## In2O3 (Ia-3) with Nb on 1.56% of the In sites (4.8×10²⁰ cm⁻³), periodic array of neutral dopants, site beside 6 O, at the undoped r2SCAN lattice, a competing form, moved to the site beside 6 O, site symmetry -3
DFT-r2SCAN results
remark: not checked against measurements
energy relative to the preferred form with site symmetry 2: 0.33 eV
average first-shell distance around niobium: 2.011 Å
Nb offset from the regular lattice position: 0.00 Å

## Ge-doped Zn2SnO4 (P4122), 6.25% Ge_Zn, 1.5×10²¹ cm⁻³, periodic array of neutral dopants, site beside 4 O, at the undoped r2SCAN lattice, lowest competing form, moved to the site beside 6 O, site symmetry 2
DFT-r2SCAN results
remark: not checked against measurements
energy relative to the preferred form with site symmetry 2: 0.20 eV
average first-shell distance around germanium: 2.250 Å
smallest interatomic separation between Ge and its nearest neighbors (NN): 1.995 Å
d_max(Ge–NN): 2.514 Å
Ge offset from the regular lattice position: 0.10 Å